Calculated properties

At the r2SCAN+rVV10 level, amorphous Hf0.87Zr0.13OxNy (N/(N+O) = 0.06) (remark: a learned potential made the glass) shows a Cahill minimum lattice thermal conductivity at 300 K of 0.92 W/m·K, a Cahill-Pohl minimum thermal conductivity at high temperature of 1.0 W/m·K, a speed of sound (longitudinal) of 4.87 km/s and a S-wave velocity of 2.51 km/s.

According to r2SCAN+rVV10, amorphous Al0.62P0.25Na0.13O1.62 (remark: a learned potential made the glass) has a Cahill minimum lattice thermal conductivity at 300 K of 1.1 W/m·K, a Cahill-Pohl minimum thermal conductivity at high temperature of 1.3 W/m·K, a speed of sound (longitudinal) of 6.11 km/s and a S-wave velocity of 3.45 km/s.

According to r2SCAN+rVV10, amorphous 55.1SnO2·25.4In2O3·19.6Ga2O3 (remark: a learned potential made the glass) has a Cahill minimum lattice thermal conductivity at 300 K of 0.95 W/m·K, a Cahill-Pohl minimum thermal conductivity at high temperature of 1.1 W/m·K, a speed of sound (longitudinal) of 5.15 km/s and a S-wave velocity of 2.63 km/s.

At the r2SCAN+rVV10 level, amorphous Zn0.38Ga0.35In0.27O1.31 (remark: a learned potential made the glass) shows a Cahill minimum lattice thermal conductivity at 300 K of 0.93 W/m·K, a Cahill-Pohl minimum thermal conductivity at high temperature of 1.0 W/m·K, a speed of sound (longitudinal) of 5.03 km/s and a S-wave velocity of 2.53 km/s.

According to r2SCAN+rVV10, amorphous Hf0.51Nb0.31Y0.18O2.065 (remark: a learned potential made the glass) has a Cahill minimum lattice thermal conductivity at 300 K of 0.92 W/m·K, a Cahill-Pohl minimum thermal conductivity at high temperature of 1.0 W/m·K, a speed of sound (longitudinal) of 4.88 km/s and a S-wave velocity of 2.60 km/s.

According to r2SCAN+rVV10, amorphous Si0.512N0.488 (density 3.1 g/cm³) (remark: a learned potential made the glass) has a Cahill minimum lattice thermal conductivity at 300 K of 1.5 W/m·K, a Cahill-Pohl minimum thermal conductivity at high temperature of 2.3 W/m·K, a speed of sound (longitudinal) of 9.90 km/s and a S-wave velocity of 5.66 km/s.

According to r2SCAN+rVV10, amorphous B53C26H16Si5 at 2.004 g/cm³ (remark: a learned potential made the glass) has a Cahill minimum lattice thermal conductivity at 300 K of 1.8 W/m·K, a Cahill-Pohl minimum thermal conductivity at high temperature of 3.0 W/m·K, a speed of sound (longitudinal) of 10.2 km/s and a S-wave velocity of 6.17 km/s.

At the r2SCAN+rVV10 level, amorphous As24Sb24Se23Te29 (remark: a learned potential made the glass; its conductivities tend to be high) shows a Cahill minimum lattice thermal conductivity at 300 K of 0.25 W/m·K, a Cahill-Pohl minimum thermal conductivity at high temperature of 0.26 W/m·K, a speed of sound (longitudinal) of 2.25 km/s and a S-wave velocity of 1.19 km/s.

At the r2SCAN+rVV10 level, amorphous B75Si25 at 2.494 g/cm³ (remark: a learned potential made the glass) shows a Cahill minimum lattice thermal conductivity at 300 K of 1.7 W/m·K, a Cahill-Pohl minimum thermal conductivity at high temperature of 2.8 W/m·K, a speed of sound (longitudinal) of 10.8 km/s and a S-wave velocity of 6.53 km/s.

According to r2SCAN+rVV10, amorphous Si0.74Y0.26OxNy (N/(N+O) = 0.58) (remark: a learned potential made the glass) has a Cahill minimum lattice thermal conductivity at 300 K of 1.3 W/m·K, a Cahill-Pohl minimum thermal conductivity at high temperature of 1.6 W/m·K, a speed of sound (longitudinal) of 7.15 km/s and a S-wave velocity of 4.03 km/s.

According to r2SCAN+rVV10, amorphous Zr0.5Ti0.4Ba0.1O1.9 (remark: a learned potential made the glass) has a Cahill minimum lattice thermal conductivity at 300 K of 1.0 W/m·K, a Cahill-Pohl minimum thermal conductivity at high temperature of 1.2 W/m·K, a speed of sound (longitudinal) of 5.52 km/s and a S-wave velocity of 2.95 km/s.

At the r2SCAN+rVV10 level, amorphous Al0.59Ge0.41O1.705 (remark: a learned potential made the glass) shows a Cahill minimum lattice thermal conductivity at 300 K of 1.2 W/m·K, a Cahill-Pohl minimum thermal conductivity at high temperature of 1.4 W/m·K, a speed of sound (longitudinal) of 6.19 km/s and a S-wave velocity of 3.48 km/s.